In5N3As2 (space group I4/mmm) (at 6 GPa) was studied in PET-OMAD-S (machine-learned potential), where its volume equals 16.5 A^3/atom.
TiPtAu (space group I4mm) was studied in r2SCAN meta-GGA, where its ΔH_f equals -0.78 eV atom⁻¹.
C4H9NO2Se (space group P-1, No. 2) (+0.5% uniaxial strain along [010]) was studied in rVV10, where its calculated band gap E_g equals 3.56 eV.
AsIn6N2P3 (space group Cm, No. 8) was studied in PET-OMat-S (machine-learned potential), where its volume equals 23.0 A^3/atom.
Within BEEF-vdW, Ag3BiO6 (space group Cmmm, No. 65) is found to have a DOS within ~0.2 eV of E_F of 0.993 states/eV per atom.
CaMn3SiGe3O12 (space group R-3) was studied in MS1 (remark: not the ground state), where its maximum local spin moment equals 4.575 μ_B.
Within PET-OMat-S (machine-learned potential), ReB3 (rhenium triboride) (space group R-3m, No. 166) is found to have a ΔH_f of -0.06 eV atom⁻¹.
Within MACE-MPA-0 (machine-learned potential), Y2Re2CSi2 (space group C2/m) is found to have a volume of 17.0 A^3/atom.